Calculated properties

With HSE06-D3(BJ)//r²SCAN+rVV10, we obtain for the etch step (*N)2(*NH)Si(CH3) + HF(g) + H2O(g) → (*N)2(*NH)SiF + CH4(g) + H2O(g) (HF replacing CH3, with H2O as the proton's relay) on β-Si3N4(0001) with 6.0 NH2 and 6.0 NH per nm² (1.50 nm² cell) (remark: r2SCAN+rVV10 missed its lab check on barriers; a proton is already shared or passed in the adsorbed state) an activation energy from the adsorbed state of 2.18 eV.

With RPBE//r²SCAN+rVV10, we obtain for the etch step (*O)2SiF2 + H2O(g) + H2O(g) → (*O)SiF2(OH) + *OH + H2O(g) (H2O breaking the Si-O back bond, with a second H2O as the proton's relay; once the site has reacted with 1 HF) on amorphous SiO₂ slab terminated with OH at an areal density of 4.1 nm⁻² (Si site with initial bond lengths Si-F 1.57, 1.58 Å and Si-O 1.60, 1.61 Å, breaking the 1.61 Å bond, 1.45 nm² cell) (remark: r2SCAN+rVV10 missed its lab check on barriers; a higher saddle may lie on the way; one patch of a glass that a learned potential made; one site of one small amorphous model; the surface is metastable, as it has a lower form) an activation energy from the adsorbed state of 1.15 eV and a ΔE_overall (maximum of later-state minus earlier-state energy, incl. desorption) of 1.15 eV.

With rev-vdW-DF2//r²SCAN+rVV10, we obtain for the reaction W(CO)5* → W(CO)4* + CO* (further dissociation; following W(CO)6 → W(CO)5* + CO*; the grafted W is bonded to three Al of the surface) on clean Al(111) (1.10 nm² supercell) (remark: not checked against measurements) a forward reaction barrier, Ea,fwd of 0.56 eV and an Ea,rev of 0.00 eV.

Calculations on the reaction O-H* + SiHMe(OEt)2 → O-SiHMe(OEt)* + EtOH (first ligand exchange) on hydroxylated α-Al₂O₃(0001), with 15.3 bridging OH per nm² (cell area 1.37 nm²) with rev-vdW-DF2//r²SCAN+rVV10 (remark: r2SCAN+rVV10 missed its lab check on barriers; a higher saddle may lie on the way) yield an activation energy from the adsorbed state of 0.93 eV, a TS energy relative to isolated reactants of 0.09 eV, an E(TS) − E(adsorbed products) of 1.02 eV and an effective activation barrier E_eff (maximum height of any state above any preceding state, desorption included) of 0.93 eV.

With r²SCAN+rVV10, we obtain for the reaction H(g) + SiH2Cl* → SiH2* + HCl(g) (abstraction by a radical) at a surface C atom at a step's edge on otherwise H-passivated 4H-SiC(0001) surface with bilayer-high steps (next to an H-covered C atom, in-plane cell area 2.62 nm²) (remark: this method missed its lab check on barriers) an activation energy from the adsorbed state of 0.56 eV, an ETS relative to separated reactants of 0.36 eV, a reverse activation barrier measured from the adsorbed final state of 0.47 eV and a ΔE‡_overall, largest rise from any state to a subsequent one, desorption step included of 0.56 eV.

With RPBE//r²SCAN+rVV10, we obtain for the reaction Si-H* + AlCl3 → Si-AlCl2* + HCl (ligand exchange on a hydrogen-ended surface) on H-terminated Si₀.₅Ge₀.₅(100)-(2×1) with one H per dimer atom (1.22 nm² supercell) (remark: not checked against measurements; one random arrangement of the alloy) an activation energy from the adsorbed state of 1.32 eV, an ETS relative to separated reactants of 1.46 eV, a reverse activation barrier measured from the adsorbed final state of 0.45 eV and a ΔE‡_overall, largest rise from any state to a subsequent one, desorption step included of 1.46 eV.

Calculations on the reaction N2H4(g) + H* → N2H3* + H2(g) (exchange with a surface group; the molecule's H atom bonds to the surface group's H atom, and the rest of the molecule stays on the surface) at a surface Ga atom on otherwise uncovered GaN(112̄0) (cell area 1.14 nm²) with rev-vdW-DF2//r²SCAN+rVV10 (remark: not checked against measurements) yield an activation energy from the adsorbed state of 1.59 eV, a TS energy relative to isolated reactants of -0.29 eV and an E(TS) − E(adsorbed products) of 0.51 eV.

With r²SCAN+rVV10, we obtain for the etch step (*Ge)GeCl3 + HF(g) → *GeH + GeCl3F(g) (HF breaking the last Ge-Ge back bond) on (111)-oriented germanium in which every top surface atom carries one H atom (cell area 1.25 nm²) (remark: this method missed its lab check on barriers) an activation energy from the adsorbed state of 2.23 eV, a TS energy relative to isolated reactants of 1.94 eV and an E(TS) − E(adsorbed products) of 1.72 eV.

Calculations on the reaction OH* + NH3 → NH2* + H2O (surface group's replacement) on hydroxyl-covered (0001) face of hexagonal La₂O₃ with an areal density of 10.0 OH nm⁻² (1.20 nm² supercell) with rev-vdW-DF2//r²SCAN+rVV10 (remark: not checked against measurements; a higher saddle may lie on the way; a lower path may exist; the product isn't quite the equation's; the saddle covers only a later part of the step) yield an activation energy from the adsorbed state of 1.30 eV and an ETS relative to separated reactants of 0.78 eV.

Calculations on the reaction NH3(g) + H* → NH2* + H2(g) (exchange with a surface group; the molecule's H atom bonds to the surface group's H atom, and the rest of the molecule stays on the surface) at a surface In atom on H-covered InN(0001) (H on three top atoms in four, 1.30 nm² cell) with ωB97M-V//r²SCAN+rVV10 (remark: not checked against measurements; a higher saddle may lie on the way; the barrier may be largely the molecule's release from another site; the saddle covers only a later part of the step; the saddle may be that of another motion) yield an activation energy from the adsorbed state of 1.49 eV and an ETS relative to separated reactants of -0.21 eV.

Calculations on the etch step (*Si)2(*SiH)Si• + CH3F(g) → (*Si)2(*SiH)SiF + CH3(g) (the dangling bond taking F from CH3F) on Si(100)-2×1 with the dangling bond of every dimer atom saturated by one H (cell area 1.18 nm²) with HSE06-D3(BJ)//r²SCAN+rVV10 with a CCSD(T) cluster correction (remark: this method missed its lab check on barriers; semilocal DFT tends to lower or remove radicals' barriers) yield an activation energy from the adsorbed state of 1.12 eV, a TS energy relative to isolated reactants of 0.93 eV, an E(TS) − E(adsorbed products) of 2.05 eV and a ΔE_overall (maximum of later-state minus earlier-state energy, incl. desorption) of 1.12 eV.

With r²SCAN on r²SCAN+rVV10 geometries, we obtain for the reaction Ca-O + H2 → Ca-H + H-O of one molecule with one Ca-O bond in amorphous CaMgSi2O6 (at one 2.45 Å bond picked for a low product, with the attacked Ca bonded to 5 O, and the leaving O to 1 Si, 1 Mg and 1 Ca at angles of 98° and 137° to the bond) (remark: barely checked against measurements; a learned potential made the glass; other bonds change too; probably about 0.2 eV too low, to judge by coupled cluster on molecules; the search is unsure in glasses with a metal; includes the molecule's move from another atom, where it may react more easily) a ΔE‡ relative to the molecule's lowest minimum beside the bond of 0.98 eV.